Computed values

V2W3C2N3 (space group Pm, No. 6) by SevenNet-l3i5 (machine-learned potential) (remark: without LO-TO splitting) → maximum zone-center phonon frequency (no LO-TO splitting) 716 1/cm
Cd4P2Se (space group P-6m2, No. 187) by PBEsol → electronic DOS in a window of about ±0.2 eV centered on the Fermi energy 0.062 states/eV per atom